Relaxed structures from a DFT study of these cases, among others:
- the reaction YCl* + F* + HCl(g) → YCl2* + HF(g) at the added Y atom (originally bonded to 6 F) on YF3(010) with one added YF3 unit
- the reaction YCl2* + F* → YFCl2(g) at the added Y atom (originally bonded to 6 F) on YF3(010) with one added YF3 unit
- the reaction Y* + 3 F* → YF3(g) at the added Y atom (originally bonded to 6 F) on YF3(010) with one added YF3 unit
- the reaction Y* + 3 F* + 2 HCl(g) → YFCl2(g) + 2 HF(g) at the added Y atom (originally bonded to 6 F) on YF3(010) with one added YF3 unit
- the etch reaction YF3(s) + 2 HCl(g) → YFCl2(g) + 2 HF(g) of bulk YF3 (Pnma)
- the reaction YCl* + F* + SiCl4(g) → YCl2* + SiFCl3(g) at the added Y atom (originally bonded to 6 F) on YF3(010) with one added YF3 unit
- the reaction Y* + 3 F* + 2 SiCl4(g) → YFCl2(g) + 2 SiFCl3(g) at the added Y atom (originally bonded to 6 F) on YF3(010) with one added YF3 unit
- the added Y atom (originally bonded to 6 F) carrying 1 Cl (the surface has 1 F fewer) on YF3(010) with one added YF3 unit

They can include metastable forms and reference structures, such as a clean host or a free molecule. Learned potentials proposed many of the starting structures, and made any amorphous part.

A slab (Cl2F109Y37), relaxed in r2SCAN+rVV10 with the first 36 atoms held:
148
Lattice="13.0249 0 0 4.3416 12.7437 0 0 0 32.5" pbc="T T F"
F 1.567 1.014 6
F 5.909 1.014 6
F 10.25 1.014 6
F 4.946 4.2 6
F 9.287 4.2 6
F 13.629 4.2 6
F 5.909 7.386 6
F 10.25 7.386 6
F 14.592 7.386 6
F 4.946 10.572 6
F 9.287 10.572 6
F 13.629 10.572 6
F 3.89 0.137 7.216
F 8.231 0.137 7.216
F 12.573 0.137 7.216
F 2.623 3.323 7.216
F 6.965 3.323 7.216
F 11.306 3.323 7.216
F 3.889 6.509 7.216
F 8.231 6.509 7.216
F 12.573 6.509 7.216
F 6.965 9.695 7.216
F 11.306 9.695 7.216
F 15.648 9.695 7.216
Y 4.694 2.387 7.258
Y 9.035 2.386 7.258
Y 13.377 2.387 7.258
Y 6.161 5.572 7.258
Y 10.502 5.572 7.258
Y 14.844 5.572 7.258
Y 4.694 8.758 7.258
Y 9.035 8.758 7.258
Y 13.377 8.758 7.258
Y 6.161 11.944 7.258
Y 10.502 11.944 7.258
Y 14.844 11.944 7.258
F 1.615 1.057 8.562
F 5.965 1.063 8.579
F 10.297 1.061 8.573
F 4.898 4.248 8.577
F 9.24 4.236 8.584
F 13.578 4.243 8.571
F 5.966 7.423 8.574
F 10.3 7.428 8.572
F 14.642 7.422 8.569
F 4.891 10.616 8.566
F 9.237 10.614 8.571
F 13.574 10.617 8.568
F 8.161 2.147 9.426
F 12.501 2.14 9.389
F 3.811 2.16 9.373
F 2.699 5.321 9.396
F 7.04 5.316 9.409
F 11.378 5.332 9.386
F 3.819 8.503 9.376
F 8.17 8.51 9.394
F 12.506 8.512 9.382
F 7.039 11.697 9.378
F 11.375 11.707 9.399
F 15.715 11.702 9.382
Y 2.449 0.831 10.649
Y 6.811 0.84 10.71
Y 11.136 0.832 10.691
F 6.121 3.049 10.718
F 10.479 3.046 10.708
F 1.798 3.057 10.689
Y 4.074 4.037 10.696
Y 8.398 4.01 10.736
Y 12.729 4.017 10.681
F 4.727 6.224 10.684
F 9.047 6.233 10.714
F 13.407 6.226 10.688
Y 2.458 7.198 10.676
Y 6.812 7.193 10.694
Y 11.145 7.211 10.68
F 6.135 9.409 10.667
F 10.491 9.428 10.68
F 14.826 9.413 10.668
Y 4.049 10.381 10.663
Y 8.399 10.39 10.686
Y 12.74 10.39 10.678
F 4.721 12.599 10.679
F 9.069 12.608 10.688
F 13.397 12.612 10.681
F 3.847 2.126 11.896
F 12.524 2.125 11.969
F 2.729 5.33 11.996
F 6.996 5.297 12.013
F 11.35 5.333 11.958
F 3.824 8.493 11.955
F 8.153 8.528 11.98
F 12.534 8.505 11.961
F 7.035 11.702 11.956
F 11.398 11.705 11.989
F 15.718 11.685 11.954
F 8.111 2.158 12.062
F 10.29 1.045 12.788
F 1.697 1.092 12.783
F 13.543 4.268 12.783
F 5.947 7.412 12.792
F 14.683 7.424 12.798
F 10.322 7.473 12.78
F 4.894 10.594 12.757
F 9.273 10.614 12.795
F 13.581 10.615 12.782
F 5.957 1.018 12.871
F 9.195 4.244 12.856
F 4.88 4.188 13.005
F 12.664 0.105 14.049
Y 4.465 2.218 14.029
F 2.543 3.339 14.046
Y 13.36 2.382 14.096
F 11.321 3.335 14.122
Y 10.526 5.602 14.093
Y 14.831 5.572 14.115
F 12.605 6.524 14.137
F 8.252 6.562 14.083
Y 4.676 8.767 14.082
Y 9.027 8.769 14.116
Y 13.402 8.76 14.104
F 11.345 9.7 14.132
F 15.64 9.679 14.109
F 6.984 9.767 14.123
Y 6.14 11.93 14.081
Y 10.584 11.884 14.124
Y 14.887 11.928 14.091
F 3.909 0.03 14.152
F 8.282 0.103 14.211
Y 6.239 5.628 14.205
Y 9.109 2.379 14.27
F 3.954 6.381 14.293
F 6.832 3.325 14.458
F 1.639 1.042 15.314
F 10.532 0.981 15.298
F 10.269 7.416 15.342
F 5.971 7.563 15.298
F 4.902 10.578 15.326
F 13.621 4.197 15.356
F 9.389 4.303 15.381
F 14.628 7.396 15.357
F 9.351 10.559 15.38
F 13.658 10.563 15.355
F 5.844 0.983 15.488
F 4.565 3.287 15.889
F 8.308 2.007 16.281
Y 6.43 2.701 16.905
Cl 6.745 5.273 16.877
Cl 5.906 1.843 19.145

A slab (Cl2F109Y37), relaxed in r2SCAN+rVV10 with the first 36 atoms held:
148
Lattice="13.0249 0 0 4.3416 12.7437 0 0 0 32.5" pbc="T T F"
F 1.567 1.014 6
F 5.909 1.014 6
F 10.25 1.014 6
F 4.946 4.2 6
F 9.287 4.2 6
F 13.629 4.2 6
F 5.909 7.386 6
F 10.25 7.386 6
F 14.592 7.386 6
F 4.946 10.572 6
F 9.287 10.572 6
F 13.629 10.572 6
F 3.89 0.137 7.216
F 8.231 0.137 7.216
F 12.573 0.137 7.216
F 2.623 3.323 7.216
F 6.965 3.323 7.216
F 11.306 3.323 7.216
F 3.889 6.509 7.216
F 8.231 6.509 7.216
F 12.573 6.509 7.216
F 6.965 9.695 7.216
F 11.306 9.695 7.216
F 15.648 9.695 7.216
Y 4.694 2.387 7.258
Y 9.035 2.386 7.258
Y 13.377 2.387 7.258
Y 6.161 5.572 7.258
Y 10.502 5.572 7.258
Y 14.844 5.572 7.258
Y 4.694 8.758 7.258
Y 9.035 8.758 7.258
Y 13.377 8.758 7.258
Y 6.161 11.944 7.258
Y 10.502 11.944 7.258
Y 14.844 11.944 7.258
F 1.617 1.058 8.565
F 5.96 1.061 8.582
F 10.297 1.06 8.573
F 4.897 4.245 8.577
F 9.239 4.236 8.583
F 13.579 4.241 8.573
F 5.963 7.422 8.574
F 10.301 7.429 8.571
F 14.642 7.423 8.57
F 4.893 10.618 8.566
F 9.237 10.616 8.57
F 13.57 10.619 8.567
F 8.157 2.144 9.419
F 12.501 2.139 9.391
F 3.814 2.155 9.384
F 2.697 5.322 9.394
F 7.038 5.315 9.405
F 11.38 5.33 9.385
F 3.817 8.505 9.375
F 8.168 8.509 9.388
F 12.506 8.512 9.381
F 7.045 11.704 9.378
F 11.371 11.713 9.403
F 15.714 11.701 9.38
Y 2.451 0.833 10.66
Y 6.807 0.847 10.719
Y 11.134 0.829 10.69
F 6.122 3.042 10.715
F 10.479 3.044 10.702
F 1.802 3.053 10.694
Y 4.068 4.033 10.695
Y 8.397 4.009 10.733
Y 12.728 4.014 10.682
F 4.719 6.226 10.687
F 9.052 6.231 10.707
F 13.404 6.225 10.689
Y 2.458 7.198 10.677
Y 6.808 7.191 10.693
Y 11.146 7.21 10.678
F 6.134 9.411 10.662
F 10.49 9.43 10.675
F 14.819 9.413 10.667
Y 4.048 10.383 10.663
Y 8.394 10.389 10.678
Y 12.736 10.392 10.675
F 4.717 12.603 10.678
F 9.072 12.613 10.715
F 13.394 12.608 10.681
F 3.854 2.122 11.931
F 7.024 11.696 11.95
F 8.129 2.145 12.039
F 12.508 2.128 11.974
F 2.711 5.324 11.992
F 7.001 5.307 12.002
F 11.354 5.33 11.96
F 3.815 8.501 11.954
F 8.151 8.524 11.965
F 12.527 8.51 11.96
F 11.386 11.715 11.991
F 15.712 11.678 11.953
F 10.287 1.025 12.793
F 1.675 1.1 12.78
F 13.55 4.249 12.788
F 5.946 7.435 12.791
F 14.667 7.426 12.795
F 10.322 7.475 12.775
F 4.889 10.607 12.756
F 9.263 10.598 12.786
F 13.565 10.621 12.787
F 4.893 4.193 12.922
F 9.205 4.231 12.851
F 5.992 1.047 12.972
F 12.66 0.106 14.05
F 8.239 6.57 14.047
F 3.91 0.073 14.077
Y 4.496 2.304 14.061
Y 13.346 2.376 14.103
F 2.566 3.35 14.102
F 11.31 3.329 14.136
Y 10.502 5.606 14.086
Y 14.814 5.579 14.113
F 12.588 6.519 14.134
Y 8.997 8.746 14.104
Y 4.671 8.779 14.082
Y 13.39 8.756 14.102
F 11.332 9.69 14.134
F 15.63 9.675 14.111
F 6.961 9.751 14.117
Y 10.574 11.843 14.113
Y 6.149 11.941 14.077
Y 14.889 11.915 14.096
F 8.258 0.108 14.242
Y 6.183 5.633 14.192
F 3.913 6.42 14.234
Y 9.124 2.363 14.261
F 6.947 3.285 14.376
F 1.632 1.043 15.32
F 10.53 0.96 15.309
F 10.249 7.412 15.342
F 5.901 7.544 15.329
F 4.898 10.597 15.323
F 13.613 4.193 15.359
F 9.381 4.312 15.4
F 14.602 7.393 15.363
F 9.31 10.539 15.36
F 13.648 10.554 15.356
F 4.866 3.876 15.603
Cl 5.582 0.918 16.195
F 6.96 5.318 16.205
F 8.371 2.123 16.323
Y 6.727 3.326 16.852
Cl 6.261 3.366 19.264

A slab (Cl2F109Y37), relaxed in r2SCAN+rVV10 with the first 36 atoms held:
148
Lattice="13.0249 0 0 4.3416 12.7437 0 0 0 32.5" pbc="T T F"
F 1.567 1.014 6
F 5.909 1.014 6
F 10.25 1.014 6
F 4.946 4.2 6
F 9.287 4.2 6
F 13.629 4.2 6
F 5.909 7.386 6
F 10.25 7.386 6
F 14.592 7.386 6
F 4.946 10.572 6
F 9.287 10.572 6
F 13.629 10.572 6
F 3.89 0.137 7.216
F 8.231 0.137 7.216
F 12.573 0.137 7.216
F 2.623 3.323 7.216
F 6.965 3.323 7.216
F 11.306 3.323 7.216
F 3.889 6.509 7.216
F 8.231 6.509 7.216
F 12.573 6.509 7.216
F 6.965 9.695 7.216
F 11.306 9.695 7.216
F 15.648 9.695 7.216
Y 4.694 2.387 7.258
Y 9.035 2.386 7.258
Y 13.377 2.387 7.258
Y 6.161 5.572 7.258
Y 10.502 5.572 7.258
Y 14.844 5.572 7.258
Y 4.694 8.758 7.258
Y 9.035 8.758 7.258
Y 13.377 8.758 7.258
Y 6.161 11.944 7.258
Y 10.502 11.944 7.258
Y 14.844 11.944 7.258
F 1.612 1.059 8.562
F 5.966 1.065 8.579
F 10.297 1.061 8.573
F 4.903 4.247 8.58
F 9.244 4.234 8.591
F 13.578 4.243 8.572
F 5.968 7.422 8.573
F 10.299 7.426 8.572
F 14.64 7.419 8.571
F 4.892 10.614 8.564
F 9.236 10.616 8.57
F 13.573 10.618 8.567
F 12.494 2.144 9.39
F 3.811 2.163 9.374
F 8.161 2.155 9.43
F 2.702 5.321 9.398
F 7.048 5.314 9.41
F 11.379 5.33 9.385
F 3.822 8.496 9.374
F 8.175 8.511 9.393
F 12.505 8.511 9.379
F 7.037 11.7 9.375
F 11.374 11.708 9.396
F 15.719 11.698 9.376
Y 2.446 0.835 10.65
Y 6.811 0.837 10.708
Y 11.143 0.823 10.685
F 10.472 3.046 10.731
F 1.791 3.057 10.687
F 6.132 3.052 10.731
Y 4.078 4.036 10.703
Y 12.726 4.017 10.682
F 4.732 6.222 10.693
F 9.051 6.229 10.722
F 13.397 6.224 10.695
Y 2.457 7.196 10.679
Y 6.817 7.198 10.688
Y 11.147 7.212 10.675
F 6.139 9.41 10.66
F 10.49 9.428 10.677
F 14.826 9.407 10.657
Y 4.052 10.372 10.66
Y 8.401 10.398 10.684
Y 12.739 10.39 10.679
F 4.717 12.601 10.677
F 9.066 12.611 10.682
F 13.402 12.608 10.677
Y 8.404 4.012 10.752
F 3.842 2.127 11.894
F 15.723 11.667 11.943
F 12.517 2.129 11.972
F 2.72 5.324 11.994
F 7.004 5.305 12.002
F 11.316 5.319 11.956
F 3.823 8.489 11.954
F 8.162 8.538 11.976
F 12.53 8.5 11.956
F 7.026 11.705 11.951
F 11.397 11.705 11.983
F 8.14 2.146 12.054
F 10.317 1.019 12.781
F 1.691 1.102 12.783
F 13.523 4.272 12.784
F 5.963 7.44 12.784
F 14.675 7.421 12.797
F 10.327 7.479 12.774
F 4.894 10.586 12.756
F 9.27 10.635 12.795
F 13.599 10.59 12.773
F 5.953 1.024 12.858
F 4.87 4.183 13.013
F 9.153 4.243 12.982
F 12.668 0.099 14.03
Y 4.44 2.202 14.043
F 2.519 3.342 14.049
F 3.892 0.018 14.142
F 8.317 0.051 14.134
Y 13.336 2.388 14.102
F 11.266 3.346 14.136
Y 10.538 5.64 14.094
Y 14.829 5.57 14.112
F 12.597 6.522 14.108
F 8.272 6.583 14.098
Y 4.686 8.761 14.091
Y 9.035 8.796 14.11
Y 13.388 8.753 14.104
F 11.346 9.728 14.116
F 15.646 9.652 14.113
F 6.983 9.772 14.133
Y 6.13 11.933 14.076
Y 10.579 11.912 14.136
Y 14.913 11.885 14.085
Y 9.102 2.278 14.241
Y 6.233 5.641 14.182
F 3.943 6.416 14.265
F 6.887 3.299 14.377
F 10.554 0.944 15.287
F 1.624 1.05 15.309
F 13.591 4.206 15.347
F 10.317 7.472 15.32
F 5.976 7.551 15.316
F 4.888 10.585 15.324
F 14.6 7.38 15.36
F 13.669 10.546 15.355
F 9.357 10.575 15.387
F 5.816 1.02 15.462
F 4.563 3.273 15.883
Cl 9.366 4.373 16.127
F 8.199 1.749 16.158
F 6.401 5.074 16.256
Y 6.571 2.972 16.753
Cl 6.164 2.549 19.141

A slab (Cl2F109Y37), relaxed in r2SCAN+rVV10 with the first 36 atoms held:
148
Lattice="13.0249 0 0 4.3416 12.7437 0 0 0 32.5" pbc="T T F"
F 1.567 1.014 6
F 5.909 1.014 6
F 10.25 1.014 6
F 4.946 4.2 6
F 9.287 4.2 6
F 13.629 4.2 6
F 5.909 7.386 6
F 10.25 7.386 6
F 14.592 7.386 6
F 4.946 10.572 6
F 9.287 10.572 6
F 13.629 10.572 6
F 3.89 0.137 7.216
F 8.231 0.137 7.216
F 12.573 0.137 7.216
F 2.623 3.323 7.216
F 6.965 3.323 7.216
F 11.306 3.323 7.216
F 3.889 6.509 7.216
F 8.231 6.509 7.216
F 12.573 6.509 7.216
F 6.965 9.695 7.216
F 11.306 9.695 7.216
F 15.648 9.695 7.216
Y 4.694 2.387 7.258
Y 9.035 2.386 7.258
Y 13.377 2.387 7.258
Y 6.161 5.572 7.258
Y 10.502 5.572 7.258
Y 14.844 5.572 7.258
Y 4.694 8.758 7.258
Y 9.035 8.758 7.258
Y 13.377 8.758 7.258
Y 6.161 11.944 7.258
Y 10.502 11.944 7.258
Y 14.844 11.944 7.258
F 1.616 1.055 8.561
F 5.964 1.063 8.58
F 10.298 1.059 8.572
F 4.9 4.246 8.578
F 9.237 4.236 8.583
F 13.579 4.243 8.573
F 5.966 7.423 8.576
F 10.302 7.43 8.571
F 14.641 7.424 8.569
F 4.894 10.615 8.566
F 9.241 10.614 8.571
F 13.572 10.619 8.569
F 8.16 2.147 9.424
F 12.501 2.142 9.387
F 3.81 2.158 9.371
F 2.7 5.324 9.391
F 7.038 5.319 9.412
F 11.373 5.33 9.384
F 3.818 8.501 9.376
F 8.175 8.511 9.396
F 12.505 8.517 9.385
F 7.045 11.694 9.377
F 11.375 11.709 9.405
F 15.716 11.695 9.379
Y 2.452 0.822 10.646
Y 6.811 0.841 10.711
Y 11.144 0.823 10.68
F 1.799 3.049 10.698
F 6.127 3.05 10.722
F 10.476 3.04 10.71
Y 4.065 4.036 10.694
Y 8.393 4.015 10.731
Y 12.725 4.022 10.682
F 4.727 6.226 10.696
F 9.044 6.239 10.714
F 13.393 6.233 10.68
Y 2.454 7.2 10.68
Y 6.814 7.198 10.702
Y 11.145 7.214 10.679
F 6.141 9.409 10.665
F 10.496 9.436 10.687
F 14.823 9.413 10.67
Y 4.056 10.373 10.665
Y 8.41 10.391 10.686
Y 12.741 10.394 10.685
F 4.722 12.591 10.666
F 9.079 12.604 10.689
F 13.401 12.609 10.679
F 3.871 2.097 11.888
F 12.523 2.123 11.96
F 2.698 5.326 11.974
F 6.998 5.308 12.018
F 11.327 5.336 11.952
F 3.825 8.493 11.956
F 8.171 8.543 11.983
F 12.526 8.51 11.967
F 7.052 11.689 11.96
F 11.403 11.72 12.008
F 15.729 11.673 11.953
F 8.126 2.149 12.056
F 1.677 1.043 12.759
F 10.302 1.019 12.778
F 13.5 4.296 12.783
F 14.659 7.415 12.795
F 5.985 7.451 12.809
F 10.329 7.479 12.787
F 4.912 10.586 12.762
F 9.281 10.635 12.812
F 13.587 10.609 12.789
F 5.968 1.036 12.896
F 9.188 4.243 12.852
F 4.849 4.215 12.956
F 2.488 3.27 13.863
Y 4.468 2.264 14.011
F 12.674 0.087 14.054
Y 13.365 2.369 14.071
F 11.318 3.334 14.118
Y 10.511 5.606 14.092
Y 14.851 5.556 14.112
F 8.256 6.585 14.095
Y 13.395 8.746 14.109
Y 4.681 8.758 14.094
Y 9.048 8.784 14.12
F 11.342 9.726 14.144
F 15.646 9.665 14.111
Y 6.157 11.922 14.086
Y 10.57 11.92 14.144
Y 14.907 11.903 14.093
F 3.937 0.059 14.163
F 8.271 0.106 14.225
Y 9.141 2.357 14.221
Y 6.221 5.641 14.214
F 3.931 6.483 14.177
F 12.591 6.51 14.154
F 6.999 9.75 14.161
F 6.763 3.296 14.383
F 1.656 1.043 15.298
F 10.547 0.969 15.28
F 4.908 10.581 15.332
F 13.678 4.156 15.351
F 9.367 4.28 15.372
F 10.281 7.424 15.35
F 14.62 7.377 15.356
F 5.915 7.51 15.366
F 13.672 10.55 15.361
F 9.357 10.59 15.401
F 5.761 1.203 15.575
Cl 4.149 3.929 16.11
F 8.332 2.002 16.224
F 6.879 5.075 16.243
Y 6.612 3.027 16.815
Cl 6.345 2.652 19.226
